{"compound": "clean TiN(100) slab", "system": "surface Ti atom (bonded to 5 N, and to Cl of the adsorbate; 0.1 Å below the adsorbate-free surface's top heavy atom; one of 2 alike) beside reacted SiH2Cl2 (split into ClH2Si (on Ti) and Cl (on Ti)), coverage = 0.86/nm2", "method": "PBEsol ΔSCF on r²SCAN+rVV10 geometries", "remark": "its lab check passed, but had no case like this; its calibration, in a metal, may not carry over; other products may be lower", "Ti 2p3/2 XPS peak position on a Fermi-referenced binding-energy scale calibrated with one measured line [eV]": 454.95}
{"compound": "clean (001) face of TiSi₂ in the C54 structure", "system": "surface Ti atom (bonded to H and 8 Si, and to Si of the adsorbate; 0.1 Å below the adsorbate-free surface's top heavy atom; one of 2 alike) beside reacted Si2H6 (split into 2 × SiH3 (on Si and Ti)), coverage = 0.64/nm2", "method": "PBEsol ΔSCF on r²SCAN+rVV10 geometries", "remark": "its lab check passed, but had no case like this; the thin slab distorts; the surface is metastable, as it has a lower form; its calibration, in a metal, may not carry over; other products may be lower", "Ti 2p3/2 XPS peak position on a Fermi-referenced binding-energy scale calibrated with one measured line [eV]": 453.63}
{"compound": "HfO₂ (monoclinic, (010) orientation) between TiN(001) electrode layers", "system": "Ti atom (bonded to 5 N at 2.05 to 2.15 Å and 1 O at 2.16 Å; bonded to the added O; in the electrode's outer plane) at interstitial O (2.1 Å into the monoclinic HfO2(010) from the electrode's outer plane) in a stack", "method": "r²SCAN ΔSCF", "remark": "atoms' shifts narrowly missed their lab check; one small model of the interface; the stack has a lower, rebuilt form; includes a wider rearrangement of the stack; atoms move off their sites", "Fermi-level-referenced Ti 2p3/2 binding energy (calibrated with one measured line) [eV]": 455.19, "Ti 2p core-level shift (CLS) referenced to the mean binding energy within the electrode in the absence of the defect [eV]": 0.10}
{"compound": "a-InGaZnO₄ (6.9 OH/nm²)", "system": "Ti atom (bonded to 4 Cl, and to O of the surface) of intact adsorbed TiCl4, coverage = 0.86/nm2", "method": "HSE06 ΔSCF on r²SCAN+rVV10 geometries", "remark": "its lab check passed, but had no case like this; one small patch, and a learned potential made the glass; the surface is metastable, as it has a lower form; its calibration, in a metal, may not carry over; a bond of the surface opens; less sure, as electrons probably drifted into a level that the hole pulls down; less sure for a transition metal in a compound", "Ti 2p3/2 XPS peak position on a binding-energy scale zeroed at the adsorbate-free surface's vacuum level and calibrated with one measured line [eV]": 462.64}